{"formula": "CH2NH adsorbed on the nitrogen-terminated (10-11) face of epsilon-phase TaN", "xc": "detailed balance with unit sticking on RPBE//rev-vdW-DF2", "remark": "the same calculation in rev-vdW-DF2 missed its lab check on binding energies", "log10 of the desorption rate constant in s⁻¹ at 200 °C": -7.4, "log10 of the desorption rate constant in s⁻¹ at 300 °C": -3.0, "log10 of the desorption rate constant in s⁻¹ at 400 °C": 0.0}
{"formula": "the gas-phase dissociative electron attachment e⁻ + Ru(CO)(NH3) → Ru(CO)⁻ + NH3", "xc": "ωB97M-V//ωB97X-D3(BJ)", "remark": "not checked against measurements", "thermochemical reaction threshold ΔE(0 K) [eV]": 0.25}
{"formula": "amorphous oxide with a metal composition of In:Ga:Zn = 1:3:6", "case": "O atom (bonded to 2 Ga and 1 Zn; 3.08 Å from the defect) at an O vacancy (charge 0; the missing O was bonded to 1 In, 1 Ga and 1 Zn; nearest metals Ga at 1.7 Å, In at 1.8 Å, Zn at 2.5 Å, Zn at 3.3 Å and Zn at 3.5 Å)", "xc": "r²SCAN", "remark": "such values missed their lab check; a learned potential made the glass", "¹⁷O quadrupole coupling C_Q (eQV_zz/h) [MHz]": 5.41, "EFG asymmetry parameter η": 0.60}
{"formula": "perovskite SrTiO3 with 1 Sn for Ti in 8 formula units", "case": "stress-free, space group R3", "xc": "r2SCAN+rVV10", "remark": "not checked against measurements", "mean strontium–ligand distance [Å]": 2.733, "min. Sr bond length [Å]": 2.564, "ECoN(Sr)": 11.1, "maximum Sr displacement from the ideal position [Å]": 0.08, "mean titanium–ligand distance [Å]": 1.950, "min. Ti bond length [Å]": 1.897}
{"formula": "the gas-phase dissociation Mo(NtBu)H2 → MoH2 + NtBu", "xc": "r2SCAN-D4//ωB97X-D3(BJ)", "remark": "not checked against measurements", "bond dissociation energy (BDE) at 0 K [eV]": 4.31}
{"formula": "tetragonal P42/nmc ZrO2 with Dy substituting 12.5% of the cation sites and charge-compensating vacancies on 3.12% of the O sites", "case": "0 GPa, Zr28Dy4O62 quasirandom supercell, single configuration", "xc": "HSE", "remark": "not checked against measurements; the tetragonal cell is distorted, and is tetragonal only on average", "one third of the trace of the optical dielectric tensor": 4.60}
{"formula": "AlH(N(CH3)2)/IrAl(110) (Al/Ir termination)", "xc": "rev-vdW-DF2", "remark": "this method missed its lab check; a bond is so stretched that an adsorbate may be little more than its pieces", "ΔEf [Al(s), CH4(g), NH3(g), H2(g) reference] [eV]": -0.88}
{"formula": "clean (110) surface of RuAl", "case": "surface Al atom (bonded to 6 Ru and 4 Al, and to Cl and W of the adsorbate; level with the adsorbate-free surface's top heavy atom) beside reacted WOCl4 (split into Cl3OW (on Al and Ru) and Cl (on Al and Ru)), at a coverage of 1.00/nm²", "xc": "r2SCAN ΔSCF on r2SCAN+rVV10 geometries", "remark": "its lab check passed, but had no case like this; other products may be lower", "Al 2p3/2 relative binding energy (substrate line set to zero) [eV]": 0.78, "initial-state component of the Al 2p3/2 binding energy shift with respect to the substrate line [eV]": 0.86, "relaxation contribution to the Al 2p3/2 chemical shift with respect to the substrate peak [eV]": -0.08}
{"formula": "mono-H-terminated Si(100)-(2×1) (one H bonded to each dimer atom)", "case": "etch step (*Si)2(*SiH)SiF + H2O2(g) → (*Si)(*SiH)SiF(OH) + *Si(OH) (H2O2 breaking the Si-Si back bond), surface unit cell of 1.18 nm²", "xc": "rev-vdW-DF2//r2SCAN+rVV10", "remark": "not checked against measurements", "pre-reaction adsorption energy, negative for a bound state [eV]": -0.35, "reaction energy relative to the separated reactants [eV]": -4.27}
{"formula": "process SiHI(g) + e⁻ → SiH(g) + I⁺(g) + 2e⁻", "xc": "CCSD(T)//ωB97X-D3(BJ)", "remark": "not checked against measurements", "thermochemical reaction threshold ΔE(0 K) [eV]": 13.20}
{"formula": "fivefold site of GaF3(01-12)", "case": "top Ga atom (originally bonded to 5 F) carrying 1 acac (the surface has 1 F fewer), surface unit cell of 2.01 nm²", "xc": "r2SCAN+rVV10", "Bader charge q of the gallium atom [e]": 2.22, "Σq_Bader over the ligands [e]": -0.57, "outward shift of the Ga atom [Å]": 0.18, "minimum Ga-surface bond length [Å]": 1.88, "CN of Ga to the surface (remaining bonds, excluding ligands)": 5}
{"formula": "amorphous oxide with a metal composition of In:Ga:Zn = 3:1:1", "case": "O atom (bonded to 3 In and 1 Ga; 2.86 Å from the defect) at an O vacancy holding one H (charge +1; as H on metal; the missing O was bonded to 3 In; nearest metals In at 2.1 Å, In at 2.1 Å, In at 2.1 Å, Ga at 3.5 Å and In at 3.8 Å)", "xc": "LAK on r2SCAN geometries", "remark": "such values missed their lab check; a learned potential made the glass", "¹⁷O quadrupole coupling C_Q (eQV_zz/h) [MHz]": -2.88}
{"formula": "Al(Me-amd)(C2H5)* → Al(C2H5)* + Me-amd* on Al/Co-terminated CoAl(110)", "case": "Me-amd: N,N'-dimethylacetamidinate", "xc": "harmonic transition-state theory on r2SCAN+rVV10//rev-vdW-DF2", "remark": "the same calculation in rev-vdW-DF2 missed its lab check on barriers; the slab's lower magnetic state isn't used", "log₁₀ of the forward rate constant kf (s⁻¹) at 200 °C": 10.0, "log₁₀ of the forward rate constant kf (s⁻¹) at 300 °C": 10.3, "log₁₀ of the forward rate constant kf (s⁻¹) at 400 °C": 10.5, "log10 of the reverse rate coefficient in s⁻¹ per surface site at 300 °C, for unit coverages of the reacting species": 7.9}
{"formula": "am-Al2O3 with a surface OH concentration of 7.2 per nm²", "case": "C atom (bonded to 2 H, and to O and Al of the surface) of intact adsorbed CH2, at a coverage of 0.90/nm²", "xc": "PBEsol ΔSCF on r2SCAN+rVV10 geometries", "remark": "not checked against measurements; one small patch, and a learned potential made the glass; the surface is metastable, as it has a lower form; at best metastable, as a reacted form is lower; a bond of the surface opens", "XPS chemical shift of C 1s vs. C bonded to 4 H in CH4(g) [eV]": -0.46}
{"formula": "amorphous GaZnO_x (Ga/Zn = 1/5)", "case": "Ga atom (bonded to 4 O; 3.57 Å from the defect) at interstitial H (charge -1; as a hydroxyl; nearest metals Zn at 2.5 Å, Zn at 2.6 Å, Zn at 2.7 Å, Zn at 3.0 Å and Zn at 3.0 Å)", "xc": "r²SCAN", "remark": "such values missed their lab check; a learned potential made the glass; it may ionize in a larger cell; metals trap two of the electrons, and in HSE06 such forms are almost never as stable as charge +1", "NQCC C_Q for Ga-71 [MHz]": -12.0, "EFG asymmetry parameter η": 0.20}
{"formula": "an interstitial O2 molecule in amorphous InGaZnO4 (cooled at 3 K/ps)", "case": "at a site beside a void where it rests at charge 0 as a triplet O2 molecule, with O bonded to no metal, and O bonded to no metal, Fermi level at the conduction band minimum, against O2 gas", "xc": "DD-PBE0", "remark": "a learned potential made the glass; not checked against measurements, and a related check on crystals missed; without dispersion; one site in one model", "formation energy in charge state 0 [eV]": 1.19, "formation energy in charge state -1 [eV]": 0.40, "formation energy in charge state -2 [eV]": -0.75}
{"formula": "the gas-phase dissociative electron attachment e⁻ + Mo(NtBu)H2 → Mo(NtBu)H + H⁻", "xc": "r2SCAN-D4//ωB97X-D3(BJ)", "remark": "not checked against measurements", "thermochemical reaction threshold ΔE(0 K) [eV]": 2.06}
{"formula": "an isolated pair of neutral Kr and Ru atoms", "case": "lowest electronic state found", "xc": "scalar-relativistic r2SCAN", "HOMO energy at 0.8 Å [eV]": -6.07, "HOMO energy at 0.9 Å [eV]": -5.88, "HOMO energy at 1 Å [eV]": -5.13, "HOMO energy at 1.1 Å [eV]": -4.91, "HOMO energy at 1.2 Å [eV]": -5.34, "HOMO energy at 1.3 Å [eV]": -5.36}
{"formula": "the gas-phase dissociative electron attachment e⁻ + GeH2F → GeHF⁻ + H", "xc": "CCSD(T)//ωB97X-D3(BJ)", "remark": "not checked against measurements", "thermochemical reaction threshold ΔE(0 K) [eV]": 0.93}
{"formula": "AlFCl⁻ + Cl dissociation channel of electron attachment to an isolated AlFCl2 molecule", "xc": "CCSD(T)//ωB97X-D3(BJ)", "remark": "not checked against measurements", "thermochemical reaction threshold ΔE(0 K) [eV]": 2.78}
{"formula": "gas-phase dissociative ionization e⁻ + SiMe2(OiPr) → SiMe2 + OiPr⁺ (rearranged) + 2 e⁻", "xc": "B2GP-PLYP-D3(BJ)//ωB97X-D3(BJ)", "remark": "not checked against measurements", "thermochemical reaction threshold ΔE(0 K) [eV]": 9.51}
{"formula": "gas-phase reaction TaF5 → TaF4 + F", "xc": "a collision-limit estimate on CCSD(T)//PBE0-D3(BJ)", "remark": "not checked against measurements", "log10 of an upper bound on the high-pressure rate constant in s⁻¹ at 200 °C": -46.7, "log10 of an upper bound on the high-pressure rate constant in s⁻¹ at 300 °C": -35.4, "log10 of an upper bound on the high-pressure rate constant in s⁻¹ at 400 °C": -27.5}
{"formula": "one Na atom on free-standing graphene with a six-atom hole (one ring)", "xc": "rev-vdW-DF2 on r2SCAN+rVV10 geometries", "remark": "the same calculation in r2SCAN+rVV10 missed its lab check", "binding energy at the most stable site, relative to the free atom (positive = bound) [eV]": 3.45, "most favourable site energy, adatom on the perfect sheet taken as zero [eV]": -2.74}
{"formula": "amorphous GaZnO_x (Ga/Zn = 1/2)", "case": "Zn atom (bonded to 4 O; to 5 O without the defect; 3.85 Å from the defect) at an O vacancy holding one H (charge +1; as H on metal; the missing O was bonded to 2 Ga and 1 Zn; nearest metals Ga at 1.7 Å, Zn at 2.9 Å, Ga at 3.0 Å, Zn at 3.4 Å and Zn at 3.4 Å)", "xc": "r²SCAN", "remark": "such values missed their lab check; a learned potential made the glass", "⁶⁷Zn C_Q [MHz]": -27.1, "EFG asymmetry parameter η": 0.89}